Al2Be2Y (space group No. 74) by r²SCAN → computed band gap 0.00 eV
BeCsF3 (space group No. 36) by HSE06 → computed Eg (direct) 8.98 eV
C2Zn (space group No. 164) by LDA → heat of formation 0.06 eV atom⁻¹
AuGa5 (space group No. 140), wavelength: 633, thickness: 10 by PBEsol, from the optical spectrum → Drude plasma frequency 6.07 eV
As3AuSr3Th (space group No. 221) by r²SCAN → volumetric mass density 6.33 g/cc, energy above the lowest-energy combination of other phases 72 meV per atom, atomisation energy per atom 4.23 eV atom⁻¹
CoI12La7 (space group No. 2) by r²SCAN → volumetric mass density 4.98 g/cc, energy above the lowest-energy combination of other phases 1 meV per atom, atomisation energy per atom 3.89 eV atom⁻¹
InS2Sb (space group No. 7) by r²SCAN (remark: without LO-TO splitting) → maximum zone-center phonon frequency (no LO-TO splitting) 345 1/cm
FeNbSb (space group No. 216) by r²SCAN → volumetric mass density 8.64 g/cc, energy above the lowest-energy combination of other phases -19 meV per atom, atomisation energy per atom 4.80 eV atom⁻¹
N2SrTa (space group No. 166) by a learned potential, at 300 K with vibrations, on a structure that the potential relaxed and DFT didn't → finite-temperature volume V at room temperature (MLIP, vibrations included) 13.20 Å³/atom
S3Tl2Zr (space group No. 11) by r²SCAN → heat of formation -1.18 eV atom⁻¹
AuI2K5O2 (space group No. 55) by r²SCAN → magnetization M 0.00 μ_B/atom
AlB2-type B2Mn by r²SCAN → heat of formation -0.34 eV atom⁻¹ [measured: formation enthalpy -94.14 kJ/mol (298 K)]